| Compound | System | Theory | Remark | Result |
|---|---|---|---|---|
| [AsO2(OH)2]⁻ = [AsO3(OH)]²⁻ + H⁺ (aqueous) | - | r2SCAN-D4/SMD//B3LYP-D4 with 12 explicit outer waters | the same calculation in ωB97M-V/SMD missed its lab check; the method's mean absolute error on like measurements is 2.6 log units | acid dissociation constant (pKa) at 25 °C 6.3 |
| Cu2O(100) with 5.6 bridging OH per nm² (a model of copper's native oxide) | reaction O-H* + MoCp2H2 → O-MoH(C5H5)2* + H2 (MoCp2H2 = bis(cyclopentadienyl)dihydridomolybdenum), 1.43 nm² cell, gas at 10 Pa | transition-state theory on optB88-vdW//r2SCAN+rVV10 | r2SCAN+rVV10 missed its lab check on sticking probabilities; a higher saddle may lie on the way; an unconfirmed saddle; with estimated vibrations | log10 of the rate constant from the adsorbed state in s⁻¹ at 250 °C -7.8 |